Simulation summary

r²SCAN predicts that strontium replacing vanadium in VPd3 (Pm-3m) (site fraction 1/8) (remark: doubtful) has a substitution energy of -0.21 eV.